DFT results

- HfSn3O8 [P-4m2]: PBEsol lowest q = 0 optical phonon frequency ν_opt (minus sign if imaginary) 43.79 cm-1, relative permittivity ε_r (electronic contribution, averaged over directions) 4.200, polarization-averaged long-wavelength refractive index 2.050, signed birefringence (n_ε − n_ω) 0.023
- Nb6Pt3CuNi2 [C2/m], at 20 GPa: r2SCAN lowest q = 0 optical phonon frequency ν_opt (minus sign if imaginary) 98.63 cm-1
- Rb2TiCl2I4 [C2/m]: PBEsol lowest q = 0 optical phonon frequency ν_opt (minus sign if imaginary) 15.09 cm-1
- Ni₂Sc₂Ge [Immm], +2% biaxial strain parallel to (010): PBEsol lowest q = 0 optical phonon frequency ν_opt (minus sign if imaginary) 112.4 cm-1
- TiPbF₆ [Fm3̄m]: r2SCAN lowest q = 0 optical phonon frequency ν_opt (minus sign if imaginary) -26.05 cm-1
- ordered In₀.₂₅Ga₀.₅Al₀.₂₅Sb [P3m1]: r2SCAN lowest q = 0 optical phonon frequency ν_opt (minus sign if imaginary) 32.79 cm-1
- SnGa₂MgO₆ [R3]: r2SCAN lowest q = 0 optical phonon frequency ν_opt (minus sign if imaginary) 161.8 cm-1, relative permittivity ε_r (electronic contribution, averaged over directions) 3.854, polarization-averaged long-wavelength refractive index 1.963, signed birefringence (n_ε − n_ω) -0.033
- Cu3N [Pm-3m], +0.75% biaxial strain in the (001) plane: HSE06 lowest q = 0 optical phonon frequency ν_opt (minus sign if imaginary) 105.1 cm-1
- ZnCd₂BeTe₄ [R3m], +1% biaxial strain parallel to (0001): HSE06 lowest q = 0 optical phonon frequency ν_opt (minus sign if imaginary) 28.45 cm-1
- B8 AlP, under 8 GPa pressure: GFN1-xTB (tight binding) lowest q = 0 optical phonon frequency ν_opt (minus sign if imaginary) 189.0 cm-1
- Co₃Si [Fm3̄m]: HSE06 lowest q = 0 optical phonon frequency ν_opt (minus sign if imaginary) 190.6 cm-1
- BiSc₂O₂ [I4/mmm]: r2SCAN lowest q = 0 optical phonon frequency ν_opt (minus sign if imaginary) 53.76 cm-1